First-principles data

Within optB86b-vdW, Cd(OH)F (Pmn2_1) is found to have a ρ of 5.30 g/cc and a formation energy with respect to competing phases of 12 meV atom⁻¹.